Calculated properties

## aqueous conversion of [Ba(C3H2O4)(OH)(H2O)5]⁻ (distorted capped trigonal prismatic, singlet, ligand bound by 1 carboxyl O) to [Ba(C3H2O4)(OH)(H2O)3]⁻ (pentagonal bipyramidal, singlet, ligand bound by 3 carboxyl O), balanced by liquid water; ligand, in any protonation state: malonate
LC-ωPBE-D3(BJ)/SMD//B3LYP-D4 with no outer waters results
remark: not checked against measurements
ΔG⦵ at 25 °C: -9.0 kJ/mol

## gas-phase Co(acac)2 + CH3OH ⟶ Co(CH3O)(acac) + H(acac), Hacac: acetylacetone (enol), acac: acetylacetonate
collision-limit rate theory on ωB97M-V//ωB97X-D3(BJ) results
remark: this method missed its lab check on rates; no saddle was found, and the real rate may be far lower
log10 of the upper-bound bimolecular rate constant in cm³/(molecule·s) at 100 °C (high-pressure limit): -24.4
log10 of the upper-bound bimolecular rate constant in cm³/(molecule·s) at 200 °C (high-pressure limit): -20.7
log10 of the upper-bound bimolecular rate constant in cm³/(molecule·s) at 300 °C (high-pressure limit): -18.3
log10 of the upper-bound bimolecular rate constant in cm³/(molecule·s) at 400 °C (high-pressure limit): -16.7

## surface step Al(CH3)3(ads) → Al(CH3)2(ads) + CH3(ads) on Al/Rh-terminated RhAl(110) with a preadsorbed Cl coverage of 5.9 nm⁻², 1.01 nm² surface supercell
harmonic transition-state theory on rev-vdW-DF2 results
remark: this method missed its lab check on clean surfaces' barriers; the layer rearranges into a higher form than its reference, and a lower one may exist
log10 of the forward rate constant in s⁻¹ at 200 °C: 11.1
log10 of the forward rate constant in s⁻¹ at 300 °C: 11.5
log10 of the forward rate constant in s⁻¹ at 400 °C: 11.8
log₁₀(k_−1/s⁻¹), reverse step, per site with θ = 1 for each reacting adsorbate, T = 300 °C: 7.3
log10(reaction probability per collision from the gas) at 300 °C, site blocking by the layer ignored: -1.1

## hydroxylated monoclinic ZrO2(-111) (bridging OH density 4.5 nm⁻²), band of the torsion of OH bonded to Zr (mixed with the bend of OH bonded to Hf and Zr; one mode per cell) at the reacting site after the step O-HfCl3* + H2O → O-HfCl2(OH)* + HCl (earlier: HfCl4 binds at O-H and loses Cl as HCl), 1.3 nm² supercell
r2SCAN+rVV10 results
remark: not checked against measurements; the product may have lower forms
infrared intensity per cell for polarization perpendicular to the surface: 0.5 km/mol

## an extra Cl atom in amorphous W2N, mean over cells, most stable site half filled in equilibrium with ideal Cl2 gas
RPBE on rescaled r2SCAN geometries results
remark: not checked against measurements; the glass itself settled at a site, which makes this unsure; a cell of the glass isn't fully settled; a most stable site has a host atom moved to another place, and a lower one may have been missed; a learned potential made the glass
base-10 logarithm of the gas pressure in bar at 25 °C: 29.4
base-10 logarithm of the gas pressure in bar at 100 °C: 25.4
base-10 logarithm of the gas pressure in bar at 400 °C: 18.2

## (101)-oriented α-cristobalite SiO2 with 4.9 single surface silanol groups per square nanometer, etch step (*O)3SiF + H2O(g) → (*O)2SiF(OH) + *OH (H2O breaking the Si-O back bond; biaxially strained by +2%), 1.70 nm² supercell
HSE06-D3(BJ)//r2SCAN+rVV10 results
remark: not checked against measurements
reactant adsorption energy (negative if bound): -0.68 eV
reaction energy from separated reactants to product: 0.35 eV
product energy relative to the separated reactants at the best site found: -0.05 eV

## C in Fd-3m, oxygen–oxygen complex (O_C–O_C), charge +1, spin 1/2, about Cs symmetry, nucleus: C with 4 C at 1.53 to 1.55 Å, 2.33 Å from the atom with the most spin, mean of 2 alike
r2SCAN on HSE06 geometries results
site spin magnetisation (Voronoi-cell integration): 0.039 electrons

## amorphous In-Ga-Zn oxide (In:Ga:Zn = 3:2:1), O atom (bonded to 1 In and 2 Ga at 1.83 to 2.27 Å), defect-free, quenched sample 4
r2SCAN with semicore states results
remark: such values missed their lab check; a learned potential made the glass
nuclear quadrupole coupling constant C_Q of ¹⁷O: -5.62 MHz

## substitutional defect Si_Se in an unsupported 1T-ZrSe2 sheet one monolayer thick
r2SCAN+rVV10+SOC results
remark: depends on the cell's size; a carrier spreads over the cell; such values missed their lab check
charge-state transition level (0/-2) referenced to the VBM: 0.66 eV
charge-state transition level (0/-2) under the CBM: 0.03 eV
(0/-2) charge transition level relative to the vacuum level: -5.17 eV

## gaseous Se(NMe2)2, name: bis(dimethylamido)selenium
binary-encounter-Bethe (BEB) theory on Hartree-Fock orbitals with an ωB97M-V threshold results
remark: this method missed its lab check
maximum total electron ionization cross section σ_max: 19.4 Å²

## elementary step CoH(PF3)4* → Co(PF3)4* + H* on CoSi(100) (Co/Si termination, PF3 precoverage 2.6 nm⁻²), 1.56 nm² surface supercell
RPBE//rev-vdW-DF2 results
remark: the clean surface's value is doubtful
change in transition-state energy from the clean surface, with both energies relative to the gas: 0.74 eV

## short-circuited TiN(111)/Pca2_1-Hf0.5Zr0.5O2(001)/TiN(111) heterostructure with each electrode terminated by its Ti plane, 8 cation planes thick, ordered alloy, rock-salt TiN strained to fit the film, abrupt single-domain model, polarization counted from cubic fluorite, with W in place of the metal of the electrode's first plane at its top interface
PBEsol on r2SCAN+rVV10 geometries results
remark: not checked against measurements
interface-averaged electron Schottky barrier in the up-polarized state minus that in the down-polarized state: 0.38 eV
energy of the up-polarized state relative to the down-polarized state: -1.29 J m-2